Calculated properties

## Sc2Co3Al in R-3m, neutral Co antisite on the Al site, 24-atom supercell
r2SCAN results
degree of spin polarisation around E_F: -29.44 %
total magnetization of the cell: 10.42 μB
highest spin magnetic moment among all atomic sites: 1.647 μB

## CsVS2(100) in C2/c, film thickness 10.2 Å
PBEsol results
remark: doubtful
degree of spin polarisation around E_F: -50.09 %

## Ni5O8 in R-3m
PBEsol results
remark: doubtful: the run may have ended in a false, metastable or unconverged electronic or spin state
degree of spin polarisation around E_F: -2.56 %

## TaVSn2Se8 in P-1
r2SCAN+D3(BJ) results
degree of spin polarisation around E_F: 34.01 %
highest spin magnetic moment among all atomic sites: 1.762 μB

## Zr2MnIr2NiAl2 in P-4m2, neutral Ir monovacancy (site 1 of 2), 32-atom supercell
r2SCAN results
remark: doubtful
degree of spin polarisation around E_F: 0.90 %
highest spin magnetic moment among all atomic sites: 3.485 μB

## Sr2TiRuO6 in Fm-3m
r2SCAN+D3(BJ)-ATM results
degree of spin polarisation around E_F: -98.41 %
highest spin magnetic moment among all atomic sites: 1.248 μB

## FePd8CuNi in Cm
r2SCAN results
degree of spin polarisation around E_F: -44.65 %
highest spin magnetic moment among all atomic sites: 3.609 μB
E_mix (ref. FePd8Cu2 and FePd8Ni2, both C2/m): 1.722 meV per atom

## CaFe4Sb12 in Im-3, Cd substituting for Sb, 1 in 24
r2SCAN results
remark: doubtful: the cells may be in different spin or electronic states, so their differences needn't come from the stated change
degree of spin polarisation around E_F: -32.42 %
total magnetization of the cell: 6.085 μB
highest spin magnetic moment among all atomic sites: 1.937 μB

## Ta2WVS8 in Pmm2
SOGGA results
remark: doubtful
degree of spin polarisation around E_F: -5.80 %

## Ti3CoZn2 in P4/mmm, Ni dopant on a Co site, 1 out of 4
revTPSS results
degree of spin polarisation around E_F: 16.12 %
highest spin magnetic moment among all atomic sites: 1.159 μB

## TaCo6Ga in P4/mmm
PBEsol results
remark: doubtful
degree of spin polarisation around E_F: -50.88 %

## TaFeGe in P-62m, Al dopant on a Ge site (next to 6 Fe and 3 Ta), doped with 16.7% aluminum
optB88-vdW results
degree of spin polarisation around E_F: 8.73 %
highest spin magnetic moment among all atomic sites: 1.384 μB

## Heusler FeCo2Ge, Ga dopant on a Fe site, 1 out of 8
r2SCAN results
remark: doubtful
degree of spin polarisation around E_F: 51.89 %

## RbMnSe2 in I-4m2, (100) surface, 5.9 Å film
PBEsol results
degree of spin polarisation around E_F: 11.77 %
highest spin magnetic moment among all atomic sites: 4.028 μB

## Mn3Sn2(10-11) in R-3m, film thickness 17.8 Å
PBEsol results
remark: not the ground state; doubtful: the cells may be in different spin or electronic states, so their differences needn't come from the stated change
degree of spin polarisation around E_F: 34.40 %
highest spin magnetic moment among all atomic sites: 2.049 μB

## Hf3TaMn4 in P4/mmm, Nb dopant on a Ta site, 1 out of 4
PBEsol results
degree of spin polarisation around E_F: -24.43 %

## BaCu3O4 in Cmmm, Au dopant on a Cu site (site 2 of 2), 1 out of 12
PBEsol results
degree of spin polarisation around E_F: 0.67 %
highest spin magnetic moment among all atomic sites: 0.303 μB

## CoCu2Al4(11-20) in R-3m, film thickness 5.5 Å
r2SCAN+rVV10 results
remark: doubtful
degree of spin polarisation around E_F: -2.80 %

## La2FeZnC in P4/mmm, Cd substituting for Zn, 1 in 6
r2SCAN results
degree of spin polarisation around E_F: -11.72 %
total magnetization of the cell: 4.942 μB
highest spin magnetic moment among all atomic sites: 1.679 μB

## ZrFeH in Pmma
HSE06 results
degree of spin polarisation around E_F: 16.35 %
highest spin magnetic moment among all atomic sites: 2.483 μB

## Ca6VO8 in I4/mmm, neutral Ca interstitial, 30-atom cell
r2SCAN results
degree of spin polarisation around E_F: 100 %
total magnetization of the cell: 4 μB
highest spin magnetic moment among all atomic sites: 1.902 μB

## Sc2V3O8 in C2/m, F dopant on an O site (next to 1 Sc and 2 V), 1 out of 16
r2SCAN results
degree of spin polarisation around E_F: 99.60 %
total magnetization of the cell: 11 μB
highest spin magnetic moment among all atomic sites: 1.563 μB

## VSiSb(100) in P4/nmm, film thickness 5.3 Å
r2SCAN+rVV10 results
degree of spin polarisation around E_F: -64.48 %
highest spin magnetic moment among all atomic sites: 1.893 μB

## PdNi7 in Fm-3m, Cd dopant on a Pd site, 1 out of 4
PBEsol results
remark: doubtful: the average over energy may be far from the value at the Fermi level itself, and can even change the other way
degree of spin polarisation around E_F: -60.81 %

## Nb6MoCr in I4/mmm, (100) surface, 6.8 Å film
r2SCAN results
remark: doubtful
degree of spin polarisation around E_F: 10.43 %
highest spin magnetic moment among all atomic sites: 3.225 μB

## CaLa2CrO6 in R-3, N dopant on an O site, 1 out of 18
r2SCAN results
degree of spin polarisation around E_F: 99.99 %
total magnetization of the cell: 5 μB
highest spin magnetic moment among all atomic sites: 1.749 μB

## SnMoO4 in I41md, Ta substituting for Mo, 1 in 4
r2SCAN+D3(BJ) results
remark: not the ground state
degree of spin polarisation around E_F: 87.71 %
total magnetization of the cell: 6.993 μB
highest spin magnetic moment among all atomic sites: 1.666 μB

## Mg4MnNi7 in P2/m, far pair
r2SCAN results
remark: doubtful
degree of spin polarisation around E_F: -7.92 %
total magnetization of the cell: 9.316 μB

## TiIrSi in Pnma, Co dopant on a Ti site, 1 out of 8
HSEsol results
degree of spin polarisation around E_F: 6.82 %
total magnetization of the cell: 1.321 μB
highest spin magnetic moment among all atomic sites: 1.961 μB

## pyrochlore Ca2Ru2O7, Os dopant on a Ru site, 1 out of 8
r2SCAN results
degree of spin polarisation around E_F: -13.27 %

## Y2FeGa6(111) in Fm-3m, film thickness 9.9 Å
PBEsol results
remark: doubtful
degree of spin polarisation around E_F: -3.40 %

## C15 LaCo2
r2SCAN results
remark: doubtful: two programs disagree under PBEsol
degree of spin polarisation around E_F: -48.75 %